Relaxed structures from a DFT study of interstitial Ta in Al7BN8 (Cm)

They can include metastable forms and reference structures, such as a clean host or a free molecule. Learned potentials proposed many of the starting structures, and made any amorphous part.

A periodic cell (Al42B6N48Ta, atomic moments summing to 0.6 μB), relaxed in r2SCAN with forces of up to 0.54 eV/Å left:
97
Lattice="9.7657 0 0.0055 4.8829 -9.1373 0.0027 -0.0177 0 -10.5579" pbc="T T T"
N 7.981 -3.038 -10.552
N 12.862 -6.031 -10.549
N 5.516 -7.57 -9.689
Al 7.378 -7.611 -9.683
Al 7.355 -4.563 -9.681
N 10.36 -4.559 -9.685
Al 2.471 -4.507 -9.683
N 5.477 -4.509 -9.688
Al 2.498 -1.458 -9.685
N 10.401 -1.499 -9.686
N 10.319 -7.523 -9.64
N 5.438 -1.544 -9.643
Al 12.166 -7.344 -9.431
Al 7.285 -1.728 -9.433
N 12.94 -9.104 -9.254
Al 4.903 -7.556 -7.923
Al 9.792 -7.58 -7.862
N 3.016 -4.585 -7.857
Al 4.925 -4.543 -7.907
N 7.901 -4.485 -7.854
Al 9.809 -4.524 -7.904
Al 4.911 -1.488 -7.864
Al 9.785 -1.513 -7.92
N 7.889 -7.726 -7.83
N 3.01 -1.344 -7.832
N 12.771 -7.234 -7.672
N 7.888 -1.836 -7.674
Al 12.296 -9.103 -7.197
N 5.66 -9.102 -7.09
B 7.312 -9.105 -7.069
N 10.436 -9.102 -7.063
N 5.524 -6.05 -7.048
Al 7.354 -6.085 -7.026
N 10.548 -6.021 -7.039
B 12.218 -5.969 -6.983
B 7.335 -3.102 -6.985
Al 2.471 -2.985 -7.028
N 5.666 -3.046 -7.041
N 10.407 -3.017 -7.045
N 7.869 -9.104 -5.458
N 12.728 -5.949 -5.439
N 7.846 -3.123 -5.441
Al 4.979 -9.103 -5.341
Al 9.777 -9.103 -5.344
N 12.864 -9.103 -5.347
N 7.996 -6.073 -5.3
Al 4.859 -6.04 -5.343
Al 9.86 -6.03 -5.308
N 3.114 -2.997 -5.302
Al 4.977 -3.039 -5.309
Al 9.742 -3.03 -5.34
Al 12.246 -7.525 -4.566
Al 7.364 -1.545 -4.569
N 5.494 -7.555 -4.463
Al 7.355 -7.567 -4.456
Al 2.472 -1.503 -4.458
N 10.377 -1.514 -4.461
N 10.369 -7.586 -4.423
N 5.471 -4.569 -4.383
Al 7.35 -4.612 -4.384
Al 2.467 -4.459 -4.387
N 10.355 -4.501 -4.38
N 5.487 -1.482 -4.426
N 12.916 -7.372 -2.773
N 8.034 -1.699 -2.775
Al 5.058 -7.519 -2.678
Al 9.712 -7.515 -2.682
Al 4.83 -1.554 -2.684
Al 9.941 -1.55 -2.675
N 7.837 -7.443 -2.592
Al 9.814 -4.556 -2.614
Al 4.931 -4.514 -2.616
N 2.954 -1.628 -2.596
N 7.904 -4.731 -2.543
N 3.022 -4.341 -2.545
Ta 12.29 -9.103 -1.99
N 10.252 -9.103 -1.875
N 5.51 -9.103 -1.81
B 7.322 -6.053 -1.764
N 10.415 -6.077 -1.766
N 5.699 -6.024 -1.766
B 2.44 -3.019 -1.766
N 5.532 -2.991 -1.768
N 10.582 -3.044 -1.764
Al 7.39 -9.105 -1.747
Al 12.255 -5.956 -1.732
Al 7.373 -3.115 -1.735
N 7.869 -6.072 -0.178
N 2.986 -2.998 -0.182
B 12.634 -9.103 -0.061
Al 4.951 -9.104 0.002
N 8.012 -9.103 -0.012
Al 9.937 -9.102 -0.013
Al 5 -6.056 -0.018
Al 9.751 -6.053 -0.043
Al 4.869 -3.016 -0.046
Al 9.884 -3.013 -0.015

A periodic cell (Al42B6N48Ta, charge +5), relaxed in r2SCAN with forces of up to 0.28 eV/Å left:
97
Lattice="9.7657 0 0.0055 4.8829 -9.1373 0.0027 -0.0177 0 -10.5579" pbc="T T T"
Al 5.043 -6.119 -10.551
N 12.948 -6.099 -10.544
N 8.035 -3.069 -10.527
Al 7.393 -4.626 -9.786
Al 2.48 -1.525 -9.781
Al 7.41 -1.497 -9.803
Al 7.405 -7.701 -9.677
Al 12.292 -7.571 -9.676
Al 2.524 -4.605 -9.728
N 10.428 -4.622 -9.69
N 5.534 -1.556 -9.711
N 10.402 -1.508 -9.718
N 5.529 -7.654 -9.631
N 10.411 -7.64 -9.617
N 5.521 -4.531 -9.631
Al 4.756 -1.495 -8.103
N 8.046 -4.749 -7.968
N 8.066 -1.377 -7.984
Al 10.025 -1.419 -7.955
Al 9.866 -7.666 -7.876
Al 4.98 -7.578 -7.883
Al 4.859 -4.665 -7.932
Al 10.013 -4.72 -7.94
N 2.928 -1.451 -7.854
N 7.98 -7.855 -7.79
N 12.822 -7.429 -7.805
N 2.977 -4.673 -7.814
N 5.737 -9.091 -7.01
B 7.331 -9.117 -7.006
Al 12.393 -9.013 -6.997
Al 7.403 -6.25 -6.979
N 10.625 -6.188 -6.99
N 5.572 -6.054 -7.009
B 12.249 -6.132 -6.971
Al 2.42 -3.068 -7.003
Ta 7.81 -3.065 -7.04
N 10.184 -3.07 -7.003
N 5.651 -2.802 -6.891
N 5.578 -0.234 -6.895
B 5.733 -1.506 -6.132
N 12.781 -6.104 -5.419
N 2.957 -0.001 -5.408
Al 5.06 -9.124 -5.254
Al 4.902 -6.125 -5.284
N 8.035 -6.104 -5.268
N 3.028 -3.071 -5.266
N 8.055 -0.012 -5.278
Al 9.64 -8.965 -5.187
Al 9.909 -6.094 -5.243
Al 4.831 -3.225 -5.141
N 7.998 -3.075 -5.107
Al 9.922 -3.071 -5.122
N 5.572 -1.513 -4.657
N 5.508 -7.588 -4.362
Al 12.315 -7.641 -4.355
Al 2.485 -1.539 -4.354
Al 7.359 -7.573 -4.337
N 10.433 -7.618 -4.349
Al 2.497 -4.606 -4.336
N 5.534 -4.645 -4.341
N 10.417 -4.602 -4.321
N 10.398 -1.519 -4.335
Al 7.549 -1.438 -4.258
Al 7.41 -4.697 -4.243
Al 4.993 -7.634 -2.578
Al 9.87 -7.593 -2.574
Al 4.987 -4.607 -2.553
N 3.115 -1.642 -2.586
Al 4.985 -1.536 -2.555
N 12.849 -7.756 -2.539
N 7.965 -7.496 -2.545
N 7.972 -4.741 -2.467
Al 9.882 -4.619 -2.539
N 3.083 -4.464 -2.534
Al 9.9 -1.514 -2.539
N 7.966 -1.388 -2.475
N 5.601 -3.055 -1.783
N 10.642 -3.066 -1.758
N 5.754 -0.011 -1.808
N 5.604 -9.135 -1.731
Al 7.435 -9.135 -1.738
B 12.281 -9.107 -1.738
N 5.756 -6.111 -1.732
B 7.388 -6.134 -1.716
N 10.485 -6.124 -1.7
Al 12.317 -6.12 -1.706
B 2.499 -3.11 -1.749
Al 7.439 -3.072 -1.714
N 12.785 -9.095 -0.179
N 7.911 -6.165 -0.153
N 3.038 -3.069 -0.184
Al 9.941 -9.134 -0.05
Al 4.925 -3.067 -0.068
Al 4.921 -9.119 -0.041
Al 9.807 -6.138 -0.011
Al 9.933 -3.074 -0.011
N 3.198 -0.03 -0.016

A periodic cell (Al42B6N48Ta, charge +5), relaxed in HSE06 with forces of up to 0.27 eV/Å left:
97
Lattice="9.7657 0 0.0055 4.8829 -9.1373 0.0027 -0.0177 0 -10.5579" pbc="T T T"
Al 9.715 -6.048 -10.548
N 7.992 -3.035 -10.391
Al 7.157 -1.398 -9.859
Al 2.685 -4.612 -9.795
Al 2.718 -1.502 -9.804
N 5.326 -4.562 -9.677
Al 7.155 -4.619 -9.747
N 5.335 -1.532 -9.693
N 5.45 -7.692 -9.608
Al 7.329 -7.643 -9.625
Al 12.217 -7.58 -9.642
N 10.338 -7.546 -9.61
N 10.419 -4.534 -9.611
N 10.459 -1.568 -9.617
Ta 8.905 -2.915 -8.575
N 7.965 -1.395 -8.095
N 2.97 -4.548 -7.962
N 3.022 -1.578 -7.979
Al 4.853 -4.6 -7.88
Al 4.918 -1.54 -7.876
Al 9.812 -7.683 -7.848
Al 4.911 -7.555 -7.849
Al 10.864 -4.779 -7.834
N 7.738 -4.333 -7.778
Al 1.173 -1.269 -7.838
N 7.915 -7.657 -7.72
N 12.78 -7.518 -7.731
N 10.447 -3.017 -7.123
N 5.506 -6.048 -7.005
Al 2.679 -3.051 -6.972
N 5.595 -3.091 -6.962
N 5.515 -0.064 -7.011
Al 7.354 -0.033 -6.989
N 5.816 -8.907 -6.89
N 10.667 -6.295 -6.897
Al 7.345 -6.025 -6.948
B 7.289 -8.613 -6.697
B 12.164 -6.559 -6.727
B 7.039 -3.365 -6.735
N 7.875 -9.037 -5.38
N 12.75 -6.19 -5.385
N 7.779 -3.096 -5.449
Al 9.777 -9.13 -5.264
Al 4.886 -6.114 -5.259
Al 9.723 -3.062 -5.341
N 7.977 -0.049 -5.276
Al 4.95 -9.117 -5.22
N 7.974 -6.069 -5.242
Al 9.833 -6.128 -5.213
N 3.093 -3.051 -5.246
Al 4.949 -3.051 -5.169
Al 2.459 -4.577 -4.399
N 5.473 -4.609 -4.351
N 10.348 -4.55 -4.434
N 10.343 -1.561 -4.444
Al 2.457 -1.525 -4.398
N 5.471 -1.498 -4.361
Al 7.332 -1.513 -4.355
Al 12.232 -7.72 -4.314
N 5.479 -7.598 -4.326
N 10.362 -7.647 -4.328
Al 7.348 -7.527 -4.285
Al 7.337 -4.627 -4.297
Al 4.938 -7.647 -2.561
Al 9.824 -7.587 -2.559
Al 4.965 -4.58 -2.578
Al 9.818 -4.602 -2.639
N 3.046 -4.45 -2.587
N 3.05 -1.645 -2.584
Al 4.976 -1.517 -2.585
Al 9.808 -1.502 -2.649
N 12.789 -7.767 -2.52
N 7.908 -7.453 -2.486
N 7.915 -4.705 -2.482
N 7.912 -1.419 -2.525
B 2.498 -3.051 -1.968
N 10.63 -3.049 -1.95
Al 7.362 -9.126 -1.741
N 10.587 -9.118 -1.739
B 12.206 -9.081 -1.743
N 5.708 -6.112 -1.734
B 7.319 -6.117 -1.725
N 10.41 -6.061 -1.7
Al 12.245 -6.107 -1.746
Al 7.426 -3.051 -1.698
N 5.576 -3.05 -1.728
N 0.645 -0.04 -1.716
N 2.9 -3.058 -0.292
N 12.724 -9.091 -0.19
Al 10.596 -3.058 -0.175
N 7.829 -6.092 -0.089
Al 4.849 -3.054 -0.085
N 8.006 -9.072 -0.015
Al 9.858 -9.046 -0.024
Al 4.987 -6.179 -0.021
N 12.899 -6.154 -0.026
Al 9.742 -0.045 -0.001

A periodic cell (Al42B6N48Ta, charge +4, net moment 1 μB), relaxed in HSE06 with forces of up to 0.29 eV/Å left:
97
Lattice="9.7657 0 0.0055 4.8829 -9.1373 0.0027 -0.0177 0 -10.5579" pbc="T T T"
Al 4.92 -9.129 -10.55
Al 9.803 -6.173 -10.547
Al 5.089 -6.131 -10.517
N 12.999 -6.09 -10.492
N 8.076 -3.082 -10.515
Al 9.962 -3.082 -10.549
N 3.234 -0.074 -10.497
Al 5.09 -0.034 -10.518
Al 2.495 -4.629 -9.677
Al 7.534 -4.645 -9.725
N 10.411 -4.647 -9.661
Al 2.496 -1.534 -9.677
Al 7.533 -1.518 -9.727
N 10.413 -1.516 -9.66
Al 7.432 -7.724 -9.609
N 10.432 -7.652 -9.583
N 5.547 -7.65 -9.585
Al 12.316 -7.578 -9.606
N 5.567 -4.384 -9.474
N 5.567 -1.78 -9.474
B 5.89 -3.082 -8.697
N 8.107 -4.799 -7.926
Al 10.04 -4.729 -7.879
N 8.105 -1.363 -7.927
Al 10.039 -1.436 -7.879
N 7.959 -7.861 -7.756
Al 9.866 -7.663 -7.817
Al 4.983 -7.639 -7.818
N 12.842 -7.44 -7.752
Al 4.743 -4.783 -7.764
N 2.912 -4.705 -7.784
N 2.913 -1.456 -7.784
Al 4.744 -1.383 -7.763
N 5.572 -3.083 -7.181
Ta 7.752 -3.081 -7.09
N 5.581 -6.131 -6.954
N 10.199 -3.082 -6.967
N 5.581 -0.033 -6.955
N 5.757 -9.114 -6.939
B 7.342 -9.124 -6.926
Al 12.299 -9.029 -6.932
Al 7.417 -6.272 -6.935
N 10.64 -6.188 -6.938
B 12.225 -6.176 -6.923
Al 2.407 -3.081 -6.94
N 12.792 -6.13 -5.379
N 3.026 -0.034 -5.384
N 3.111 -3.082 -5.256
Al 4.919 -6.151 -5.224
N 8.047 -6.127 -5.226
Al 9.925 -6.147 -5.193
Al 4.971 -3.082 -5.203
Al 0.16 -0.017 -5.198
Al 4.919 -0.012 -5.224
N 8.047 -0.037 -5.226
N 7.937 -3.082 -5.127
Al 9.869 -3.082 -5.099
N 5.532 -4.615 -4.368
N 5.533 -1.548 -4.368
N 10.432 -7.684 -4.305
Al 12.31 -7.673 -4.311
N 5.549 -7.616 -4.308
Al 7.427 -7.628 -4.313
Al 2.539 -4.596 -4.329
N 10.437 -4.612 -4.306
Al 2.539 -1.568 -4.33
N 10.437 -1.551 -4.306
Al 7.408 -4.703 -4.241
Al 7.409 -1.461 -4.241
Al 5 -4.598 -2.579
Al 5.001 -1.566 -2.58
N 12.864 -7.777 -2.481
Al 5.016 -7.655 -2.537
Al 9.899 -7.646 -2.534
N 7.981 -7.523 -2.483
Al 9.901 -4.643 -2.528
N 3.093 -4.465 -2.498
N 3.093 -1.697 -2.499
Al 9.901 -1.521 -2.527
N 7.979 -4.769 -2.445
N 7.979 -1.394 -2.445
B 2.485 -3.081 -1.758
B 7.409 -6.153 -1.699
N 5.769 -6.099 -1.696
N 10.505 -6.147 -1.671
Al 12.341 -6.126 -1.672
N 5.614 -3.081 -1.726
Al 7.458 -3.081 -1.698
N 10.644 -3.082 -1.74
N 5.769 -0.064 -1.697
N 0.74 -0.016 -1.676
Al 2.575 -0.037 -1.677
B 7.409 -0.01 -1.699
N 12.79 -9.114 -0.123
N 7.907 -6.187 -0.126
N 2.987 -3.082 -0.122
Al 4.81 -3.082 -0.136

A periodic cell (Al42B6N48Ta, charge +3), relaxed in HSE06 with forces of up to 0.24 eV/Å left:
97
Lattice="9.7657 0 0.0055 4.8829 -9.1373 0.0027 -0.0177 0 -10.5579" pbc="T T T"
Al 9.971 -3.082 -10.551
Al 0.028 0 -10.55
Al 9.794 -6.164 -10.545
Al 5.093 -6.116 -10.503
N 12.996 -6.099 -10.493
N 8.099 -3.082 -10.541
N 3.231 -0.064 -10.499
Al 5.094 -0.048 -10.504
Al 2.508 -4.631 -9.677
Al 7.505 -4.613 -9.704
N 10.43 -4.647 -9.667
Al 7.504 -1.55 -9.705
Al 2.509 -1.532 -9.677
N 10.431 -1.516 -9.666
N 5.543 -7.653 -9.587
Al 7.43 -7.714 -9.612
N 10.427 -7.648 -9.585
Al 12.314 -7.587 -9.609
N 5.552 -4.406 -9.479
N 5.552 -1.758 -9.479
B 6.019 -3.082 -8.645
N 8.149 -4.846 -7.939
Al 10.054 -4.732 -7.882
Al 10.054 -1.431 -7.882
N 8.148 -1.316 -7.941
N 7.958 -7.862 -7.756
Al 9.865 -7.669 -7.816
Al 4.983 -7.633 -7.817
N 12.841 -7.439 -7.752
Al 4.75 -4.754 -7.768
N 2.913 -4.71 -7.781
N 2.914 -1.452 -7.78
Al 4.751 -1.411 -7.767
Ta 7.74 -3.081 -7.182
N 5.533 -3.083 -7.14
N 5.578 -6.121 -6.957
N 10.218 -3.082 -6.978
N 5.578 -0.042 -6.957
N 5.763 -9.106 -6.937
B 7.345 -9.124 -6.928
Al 12.301 -9.032 -6.934
Al 7.418 -6.268 -6.938
N 10.646 -6.195 -6.936
B 12.228 -6.177 -6.924
Al 2.412 -3.081 -6.936
N 12.79 -6.131 -5.375
N 3.024 -0.033 -5.38
Al 4.918 -6.146 -5.225
N 8.042 -6.13 -5.223
Al 9.92 -6.145 -5.195
N 3.11 -3.082 -5.248
Al 4.982 -3.082 -5.224
Al 0.154 -0.019 -5.2
Al 4.917 -0.018 -5.225
N 8.042 -0.034 -5.223
N 7.92 -3.082 -5.129
Al 9.833 -3.082 -5.118
N 5.521 -4.616 -4.359
N 5.521 -1.548 -4.359
N 10.426 -7.684 -4.304
Al 12.305 -7.674 -4.309
N 5.543 -7.617 -4.307
Al 7.423 -7.627 -4.312
Al 7.4 -4.684 -4.257
Al 2.535 -4.592 -4.329
N 10.431 -4.608 -4.312
Al 2.535 -1.572 -4.33
N 10.431 -1.556 -4.311
Al 7.4 -1.48 -4.257
Al 4.998 -4.595 -2.571
Al 4.998 -1.569 -2.572
N 12.859 -7.776 -2.479
Al 5.011 -7.651 -2.532
Al 9.894 -7.65 -2.53
N 7.976 -7.524 -2.482
N 7.973 -4.77 -2.455
Al 9.895 -4.641 -2.532
N 3.09 -4.467 -2.497
N 3.089 -1.697 -2.497
Al 9.895 -1.523 -2.532
N 7.973 -1.393 -2.455
B 2.488 -3.082 -1.754
N 5.765 -6.099 -1.691
B 7.406 -6.144 -1.694
N 10.5 -6.146 -1.673
Al 12.338 -6.126 -1.669
N 5.61 -3.081 -1.711
Al 7.456 -3.081 -1.703
N 10.648 -3.081 -1.744
N 5.765 -0.064 -1.692
N 0.734 -0.017 -1.678
Al 2.572 -0.037 -1.675
B 7.406 -0.02 -1.694
N 12.783 -9.132 -0.12
N 7.901 -6.169 -0.123
N 2.997 -3.082 -0.125
Al 4.828 -3.082 -0.097

A periodic cell (Al42B6N48Ta, charge +2, net moment 1 μB), relaxed in HSE06 with forces of up to 0.15 eV/Å left:
97
Lattice="9.7657 0 0.0055 4.8829 -9.1373 0.0027 -0.0177 0 -10.5579" pbc="T T T"
Al 9.788 -6.156 -10.541
Al 5.096 -6.111 -10.495
N 12.996 -6.106 -10.496
N 8.099 -3.082 -10.546
Al 9.968 -3.082 -10.548
N 3.23 -0.057 -10.501
Al 5.097 -0.053 -10.496
Al 0.022 -0.008 -10.547
Al 2.516 -4.633 -9.676
Al 7.496 -4.606 -9.677
N 10.446 -4.645 -9.676
Al 7.496 -1.557 -9.677
Al 2.517 -1.53 -9.676
N 10.447 -1.518 -9.677
N 5.54 -7.658 -9.587
Al 7.43 -7.706 -9.609
N 10.425 -7.643 -9.585
Al 12.314 -7.595 -9.606
N 5.543 -4.416 -9.477
N 5.542 -1.748 -9.476
B 6.05 -3.081 -8.595
N 8.182 -4.904 -7.98
N 8.182 -1.258 -7.982
Al 10.037 -4.738 -7.889
Al 10.037 -1.425 -7.89
N 7.956 -7.868 -7.754
Al 9.862 -7.664 -7.813
Al 4.979 -7.638 -7.815
N 2.91 -4.719 -7.782
Al 4.75 -4.747 -7.76
N 2.91 -1.443 -7.783
Al 4.749 -1.417 -7.76
N 12.839 -7.433 -7.75
N 5.453 -3.082 -7.139
Ta 7.766 -3.081 -7.136
Al 12.305 -9.051 -6.957
Al 7.422 -6.25 -6.96
N 5.576 -6.125 -6.957
N 10.229 -3.081 -6.984
N 5.576 -0.038 -6.957
N 5.77 -9.106 -6.935
B 7.345 -9.126 -6.936
N 10.653 -6.195 -6.934
B 12.228 -6.174 -6.932
Al 2.413 -3.081 -6.943
N 12.794 -6.129 -5.371
N 3.029 -0.035 -5.377
Al 4.921 -6.144 -5.228
N 8.039 -6.13 -5.229
Al 9.918 -6.142 -5.201
N 3.106 -3.082 -5.246
Al 4.986 -3.082 -5.245
Al 0.152 -0.022 -5.206
Al 4.921 -0.019 -5.228
N 8.039 -0.035 -5.229
N 7.929 -3.082 -5.084
Al 9.834 -3.082 -5.124
N 5.516 -4.615 -4.355
N 5.516 -1.549 -4.355
N 10.425 -7.681 -4.305
Al 12.305 -7.673 -4.318
N 5.542 -7.619 -4.307
Al 7.423 -7.629 -4.321
Al 7.397 -4.684 -4.258
Al 2.537 -4.591 -4.331
N 10.434 -4.609 -4.311
Al 2.537 -1.573 -4.331
N 10.434 -1.554 -4.311
Al 7.398 -1.48 -4.258
Al 4.997 -4.593 -2.568
Al 4.996 -1.571 -2.569
N 12.856 -7.774 -2.486
Al 9.891 -7.651 -2.53
Al 5.008 -7.65 -2.533
N 7.974 -7.527 -2.488
N 7.97 -4.774 -2.456
Al 9.892 -4.64 -2.534
N 3.088 -4.467 -2.495
N 3.087 -1.696 -2.495
Al 9.893 -1.524 -2.534
N 7.971 -1.389 -2.456
N 5.761 -6.1 -1.692
B 7.406 -6.141 -1.689
N 10.496 -6.147 -1.674
Al 12.335 -6.128 -1.668
B 2.49 -3.082 -1.747
N 5.61 -3.081 -1.706
Al 7.458 -3.082 -1.699
N 10.648 -3.082 -1.744
N 5.761 -0.063 -1.692
N 0.731 -0.016 -1.679
Al 2.57 -0.035 -1.674
B 7.406 -0.023 -1.69
N 7.894 -6.163 -0.133
N 3.009 -3.082 -0.128
Al 4.843 -3.082 -0.078
N 7.894 -0.001 -0.133

A periodic cell (Al42B6N48Ta, charge +1, net moment 2 μB), relaxed in HSE06 with forces of up to 0.41 eV/Å left:
97
Lattice="9.7657 0 0.0055 4.8829 -9.1373 0.0027 -0.0177 0 -10.5579" pbc="T T T"
Al 4.977 -6.056 -10.505
Al 9.763 -6.095 -10.546
N 12.863 -6.105 -10.526
Al 9.86 -3.065 -10.503
Al 4.881 -3.026 -10.549
N 7.98 -3.015 -10.53
Al 5.123 -9.129 -10.358
N 7.804 -9.129 -10.419
Al 9.664 -9.129 -10.376
N 12.992 -9.128 -10.262
Al 7.364 -7.564 -9.572
N 10.353 -7.609 -9.618
N 5.523 -7.539 -9.566
Al 2.488 -4.595 -9.64
N 10.373 -4.609 -9.627
N 5.49 -4.511 -9.63
Al 7.371 -4.525 -9.637
Al 2.481 -1.556 -9.575
N 10.406 -1.582 -9.563
N 5.471 -1.512 -9.621
Al 12.253 -7.557 -9.543
Al 7.37 -1.563 -9.546
Al 4.954 -4.563 -7.857
Al 9.836 -4.558 -7.854
N 7.93 -7.729 -7.756
Al 4.947 -7.567 -7.812
Al 9.84 -7.613 -7.815
N 3.039 -4.689 -7.809
N 7.922 -4.431 -7.806
Al 9.83 -1.554 -7.81
Al 4.957 -1.508 -7.817
N 3.048 -1.391 -7.759
N 12.794 -7.442 -7.725
N 7.912 -1.678 -7.728
N 5.704 -9.129 -7.025
B 7.346 -9.128 -6.999
N 10.439 -9.129 -6.97
Al 12.273 -9.129 -6.95
N 5.548 -6.054 -6.977
Al 7.385 -6.059 -6.975
N 10.594 -6.078 -7.009
B 12.227 -6.072 -6.979
Al 2.502 -3.061 -6.978
N 10.431 -3.066 -6.975
N 5.712 -3.042 -7.012
B 7.344 -3.048 -6.982
N 7.893 -9.128 -5.415
N 12.725 -6.048 -5.421
N 7.842 -3.072 -5.425
Al 4.998 -9.129 -5.273
Al 9.783 -9.129 -5.257
Al 4.857 -6.067 -5.283
N 8.042 -6.06 -5.262
Al 9.91 -6.056 -5.267
N 3.159 -3.06 -5.264
Al 5.027 -3.065 -5.27
Al 9.741 -3.054 -5.281
N 12.879 -9.129 -5.204
Al 7.373 -7.566 -4.465
Al 2.49 -1.553 -4.468
N 5.538 -7.578 -4.449
Al 12.261 -7.577 -4.39
Al 7.372 -4.603 -4.35
Al 2.49 -4.517 -4.353
Al 7.378 -1.544 -4.392
N 10.421 -1.543 -4.446
N 10.361 -7.609 -4.331
N 5.489 -4.597 -4.33
N 10.372 -4.523 -4.328
N 5.479 -1.512 -4.335
Al 9.585 -7.425 -2.668
N 13.099 -7.37 -2.707
N 8.217 -1.751 -2.71
Al 4.703 -1.695 -2.671
Al 5.253 -7.477 -2.645
N 7.711 -7.404 -2.56
Al 9.82 -4.577 -2.559
Al 4.937 -4.545 -2.561
N 2.828 -1.714 -2.562
Al 10.137 -1.644 -2.642
N 7.913 -4.732 -2.494
N 3.03 -4.388 -2.496
N 9.581 -9.128 -1.776
B 10.925 -9.129 -1.796
N 5.471 -9.129 -1.692
Al 7.466 -9.127 -1.684
Ta 12.928 -9.13 -1.718
N 10.415 -6.116 -1.725
N 5.732 -5.991 -1.666
B 7.309 -6.016 -1.706
Al 12.269 -6.025 -1.708
B 2.427 -3.103 -1.707
Al 7.386 -3.095 -1.712
N 10.616 -3.132 -1.664
N 5.533 -3.005 -1.728
N 7.892 -6.073 -0.115
N 3.01 -3.046 -0.117

A periodic cell (Al42B6N48Ta, net moment 1 μB), relaxed in HSE06 with forces of up to 0.42 eV/Å left:
97
Lattice="9.7657 0 0.0055 4.8829 -9.1373 0.0027 -0.0177 0 -10.5579" pbc="T T T"
Al 4.883 -3.024 -10.552
Al 9.753 -9.128 -10.466
Al 4.984 -6.063 -10.505
Al 9.766 -6.096 -10.55
N 12.867 -6.107 -10.519
Al 9.867 -3.058 -10.502
N 7.984 -3.014 -10.522
Al 5.114 -9.129 -10.366
N 7.857 -9.129 -10.414
N 13.027 -9.129 -10.206
Al 7.388 -7.577 -9.578
N 10.353 -7.602 -9.617
N 5.546 -7.539 -9.566
Al 2.49 -4.596 -9.639
N 10.375 -4.607 -9.628
N 5.492 -4.514 -9.631
Al 7.373 -4.524 -9.636
N 10.429 -1.582 -9.563
Al 2.505 -1.543 -9.581
N 5.472 -1.517 -9.62
Al 12.252 -7.574 -9.547
Al 7.37 -1.548 -9.549
Al 4.952 -4.563 -7.86
Al 9.835 -4.557 -7.856
Al 4.947 -7.57 -7.82
Al 9.838 -7.617 -7.823
N 3.038 -4.686 -7.805
N 7.922 -4.434 -7.803
Al 9.83 -1.551 -7.818
Al 4.956 -1.504 -7.826
N 3.047 -1.391 -7.751
N 7.93 -7.728 -7.748
N 12.794 -7.437 -7.72
N 7.911 -1.683 -7.723
N 5.7 -9.129 -7.02
B 7.345 -9.128 -6.992
N 10.439 -9.129 -6.973
N 5.541 -6.056 -6.975
Al 7.378 -6.06 -6.975
N 10.59 -6.077 -7.013
B 12.224 -6.08 -6.972
Al 2.495 -3.059 -6.978
N 10.424 -3.064 -6.972
N 5.708 -3.044 -7.016
B 7.341 -3.039 -6.974
Al 12.274 -9.129 -6.947
N 7.887 -9.129 -5.409
N 12.715 -6.06 -5.412
N 7.833 -3.06 -5.415
Al 4.994 -9.13 -5.264
Al 9.776 -9.129 -5.261
Al 4.847 -6.078 -5.277
N 8.03 -6.051 -5.262
Al 9.9 -6.048 -5.275
N 3.148 -3.069 -5.265
Al 5.017 -3.072 -5.278
Al 9.73 -3.043 -5.274
N 12.877 -9.129 -5.199
Al 7.372 -7.56 -4.454
Al 2.491 -1.56 -4.456
N 5.537 -7.58 -4.441
N 10.344 -7.596 -4.359
Al 12.241 -7.597 -4.353
N 5.462 -1.525 -4.362
Al 7.358 -1.524 -4.354
N 10.422 -1.541 -4.438
N 5.48 -4.601 -4.332
Al 7.365 -4.594 -4.347
Al 2.482 -4.526 -4.35
N 10.364 -4.519 -4.33
Al 9.596 -7.44 -2.68
N 13.108 -7.355 -2.695
N 8.229 -1.767 -2.697
Al 4.717 -1.677 -2.683
Al 5.246 -7.493 -2.629
N 7.714 -7.38 -2.56
Al 9.812 -4.572 -2.558
Al 4.93 -4.548 -2.56
N 2.833 -1.738 -2.562
Al 10.131 -1.629 -2.625
N 7.907 -4.723 -2.493
N 3.025 -4.397 -2.495
N 9.536 -9.127 -1.844
B 10.922 -9.127 -1.833
N 5.499 -9.129 -1.684
Al 7.505 -9.127 -1.681
Ta 12.863 -9.13 -1.721
N 10.41 -6.112 -1.731
N 5.732 -5.989 -1.666
B 7.309 -6.016 -1.714
Al 12.265 -6.032 -1.701
B 2.428 -3.104 -1.716
Al 7.383 -3.088 -1.705
N 10.618 -3.134 -1.663
N 5.529 -3.007 -1.734
N 7.897 -6.069 -0.112
N 3.015 -3.051 -0.115
